Computed values

r²SCAN run on aluminium nitride, scandium-nitrogen pair (Sc_Al–N_i), charge -3 (remark: such values missed their lab check) finished: initial-state ΔBE(N 1s) vs. defect-free crystal (single atom at r = 1.1 Å from defect center) = -3.68 eV, initial-state ΔBE(N 1s) vs. defect-free crystal (single atom at r = 1.9 Å from defect center) = -2.88 eV, initial-state ΔBE(N 1s) vs. defect-free crystal (single atom at r = 2.0 Å from defect center) = -2.91 eV, initial-state ΔBE(N 1s) vs. defect-free crystal (single atom at r = 2.6 Å from defect center) = -1.70 eV, initial-state N 1s core-level binding-energy shift relative to the perfect crystal (single atom 2.9 Å from the defect center, lower value of the 2 inequivalent sites at that distance) = -1.57 eV, N 1s BE shift vs. defect-free bulk in the initial-state approximation (single atom 2.9 Å from the defect centre, higher-valued of 2 environments at this distance) = -1.45 eV
r²SCAN run on wurtzite GaN (P63mc), In on Ga's site next to interstitial Ga, charge +1 (remark: such values missed their lab check) finished: initial-state ΔBE(N 1s) vs. defect-free crystal (single atom at r = 3.5 Å from defect center) = 0.28 eV, initial-state ΔBE(N 1s) vs. defect-free crystal (single atom at r = 4.6 Å from defect center) = -0.04 eV